ZnAl₄As₄Se (space group R3m) was studied in PBEsol, where its formation energy from the elements equals -0.48 eV atom⁻¹.
Sc₂NbSbO₈ (space group Cmmm) was studied in r2SCAN+rVV10, where its harmonic average of the effective mass of holes over crystal directions equals 1.892 m_e.